First-principles data

When the elementary step CH2CHCHCH2* + * → CH2CHCCH2* + H* on Mo(110) is calculated with harmonic transition-state theory on optB88-vdW//rev-vdW-DF2 (remark: the same calculation in rev-vdW-DF2 missed its lab check on barriers), the log10 of the forward rate constant in s⁻¹ at 200 °C is 10.3, the log10 of the forward rate constant in s⁻¹ at 300 °C is 10.8, the log10 of the forward rate constant in s⁻¹ at 400 °C is 11.2, the log10 of the reverse rate constant in s⁻¹ at 300 °C, per site at unit coverages is 5.2 and the log10 of the reaction probability per incident gas molecule at 300 °C is 0.0.

When the reaction CF3C(O)O* → CF2C(O)O* + F* on Ru(0001) is calculated with harmonic transition-state theory on rev-vdW-DF2 (remark: this method missed its lab check on barriers), the log10 of the forward rate constant in s⁻¹ at 200 °C is 2.7, the log10 of the forward rate constant in s⁻¹ at 300 °C is 4.5, the log10 of the forward rate constant in s⁻¹ at 400 °C is 5.8 and the log10 of the reverse rate constant in s⁻¹ at 300 °C, per site at unit coverages is 0.9.

We ran harmonic transition-state theory on r2SCAN+rVV10//rev-vdW-DF2 on the elementary step CH3CNHCH* + * → CH3CNHC* + H* on Rh(111) (remark: the same calculation in rev-vdW-DF2 missed its lab check on barriers; the slab's lower magnetic state isn't used) and found that its log10 of the forward rate constant in s⁻¹ at 200 °C is 7.1, its log10 of the forward rate constant in s⁻¹ at 300 °C is 8.2, its log10 of the forward rate constant in s⁻¹ at 400 °C is 9.0 and its log10 of the reverse rate constant in s⁻¹ at 300 °C, per site at unit coverages is 7.6.

We ran harmonic transition-state theory on r2SCAN+rVV10//rev-vdW-DF2 on the reaction Ta(CH3)(NH)Cl2* + H* → Ta(NH)Cl2* + CH4* on N-terminated ε-TaN(10-11) (remark: the same calculation in rev-vdW-DF2 missed its lab check on barriers; the barrier may be far too high, as the path may not begin at the reactant's lowest pose) and found that its log10 of the forward rate coefficient in s⁻¹ per surface site at 200 °C, for unit coverages of the reactants is -3.8, its log10 of the forward rate coefficient in s⁻¹ per surface site at 300 °C, for unit coverages of the reactants is -0.8, its log10 of the forward rate coefficient in s⁻¹ per surface site at 400 °C, for unit coverages of the reactants is 1.3 and its log10 of the reverse rate constant in s⁻¹ at 300 °C, per site at unit coverages is 1.1.

When the decomposition of chemisorbed or physisorbed CH3CCH2 to surface-bound CH3CCH and H on Ni/Si-terminated NiSi(111) is calculated with harmonic transition-state theory on rev-vdW-DF2 (remark: this method missed its lab check on barriers), the log10 of the forward rate constant in s⁻¹ at 200 °C is 0.4, the log10 of the forward rate constant in s⁻¹ at 300 °C is 2.7, the log10 of the forward rate constant in s⁻¹ at 400 °C is 4.3 and the log10 of the reverse rate constant in s⁻¹ at 300 °C, per site at unit coverages is 3.0.

When surface decomposition of MoBr2* to MoBr* + Br* on the Si termination of tetragonal-phase MoSi2(112) is calculated with harmonic transition-state theory on rev-vdW-DF2 (remark: this method missed its lab check on barriers), the log10 of the forward rate constant in s⁻¹ at 200 °C is 7.0, the log10 of the forward rate constant in s⁻¹ at 300 °C is 8.0, the log10 of the forward rate constant in s⁻¹ at 400 °C is 8.7 and the log10 of the reverse rate constant in s⁻¹ at 300 °C, per site at unit coverages is 7.4.

When the decomposition of chemisorbed or physisorbed CH3CHCH2 to surface-bound CH2CHCH2 and H on Al/Co-terminated CoAl(110) is calculated with harmonic transition-state theory on RPBE//rev-vdW-DF2, the log10 of the forward rate constant in s⁻¹ at 200 °C is 7.5, the log10 of the forward rate constant in s⁻¹ at 300 °C is 8.5, the log10 of the forward rate constant in s⁻¹ at 400 °C is 9.2, the log10 of the reverse rate constant in s⁻¹ at 300 °C, per site at unit coverages is 6.3 and the log10 of the reaction probability per incident gas molecule at 300 °C is -5.6.

We ran harmonic transition-state theory on rev-vdW-DF2 on the reaction Ir(acac)* + O* → Ir* + CH3C(O)2CHC(CH3)O* on Ir(211) (acac: acetylacetonate) (remark: this method missed its lab check on barriers; the barrier may be too low, as DFT didn't follow the whole path; only an estimate, as no saddle converged) and found that its log10 of the forward rate coefficient in s⁻¹ per surface site at 200 °C, for unit coverages of the reactants is -3.4, its log10 of the forward rate coefficient in s⁻¹ per surface site at 300 °C, for unit coverages of the reactants is -0.4, its log10 of the forward rate coefficient in s⁻¹ per surface site at 400 °C, for unit coverages of the reactants is 1.6 and its log10 of the reverse rate constant in s⁻¹ at 300 °C, per site at unit coverages is 9.8.

When the elementary step CHOH* → HCO* + H* on the Ru/Si-terminated (110) surface of RuSi in the CsCl structure type is calculated with harmonic transition-state theory on optB88-vdW//rev-vdW-DF2 (remark: the same calculation in rev-vdW-DF2 missed its lab check on barriers), the log10 of the forward rate constant in s⁻¹ at 200 °C is 8.9, the log10 of the forward rate constant in s⁻¹ at 300 °C is 9.6, the log10 of the forward rate constant in s⁻¹ at 400 °C is 10.1 and the log10 of the reverse rate constant in s⁻¹ at 300 °C, per site at unit coverages is 7.0.

We ran harmonic transition-state theory on rev-vdW-DF2 on cleavage of hydrogen from surface-bound CH3NCH2, with CH3NCH and H both staying adsorbed, on C54-TiSi2(111) terminated by silicon (remark: this method missed its lab check on barriers) and found that its log10 of the forward rate constant in s⁻¹ at 200 °C is 5.0, its log10 of the forward rate constant in s⁻¹ at 300 °C is 6.4, its log10 of the forward rate constant in s⁻¹ at 400 °C is 7.4, its log10 of the reverse rate constant in s⁻¹ at 300 °C, per site at unit coverages is 7.1 and its log10 of the reaction probability per incident gas molecule at 300 °C is 0.0.

We ran harmonic transition-state theory on rev-vdW-DF2 on Al(C2H5)3Br* → Al(C2H5)2Br* + C2H5* on Al-terminated γ-TiAl(110) (remark: this method missed its lab check on barriers; only an estimate, as no saddle converged; further bonds break past the saddle) and found that its log10 of the forward rate constant in s⁻¹ at 200 °C is 8.1, its log10 of the forward rate constant in s⁻¹ at 300 °C is 8.9, its log10 of the forward rate constant in s⁻¹ at 400 °C is 9.5 and its log10 of the reverse rate constant in s⁻¹ at 300 °C, per site at unit coverages is 5.1.